First-principles data

NbSi4C5 (P3m1) was studied in PET-OMat-S (machine-learned potential) (remark: without LO-TO splitting), where its highest Γ-point phonon frequency equals 848 cm-1.
ordered LiGaSe1.5S0.5 (Cm) (+1% isotropic strain within the (001) plane) was studied in PET-MAD-S 1.6 (machine-learned potential), where its volume per atom equals 23 Å^3/atom.